Within PBE0-D3(BJ), gaseous ZrBr3 is found to have a d(Zr-Br), centre to ligand of 2.473 angstrom, an IAO atomic charge at the Zr center of 0.97 e and a Q_Bader of the central Zr of 1.81 e. gaseous ZrBr (name: zirconium monobromide) was studied in ωB97X-D3(BJ) (remark: a ground state's spin is unsure), where its Zr-Br internuclear distance equals 2.504 angstrom. gaseous ZrBr2 was studied in PBE0-D3(BJ) (remark: a ground state's spin is unsure), where its d(Zr-Br), centre to ligand equals 2.495 angstrom, its IAO atomic charge at the Zr center equals 0.77 e and its Q_Bader of the central Zr equals 1.31 e.